Simulation summary

Formula & Symmetry & Method & B0 [GPa] \\
\hline
Si2 Ti1 Zr2 & P4/mbm & PET-OMAD-S (machine-learned potential) & 129 \\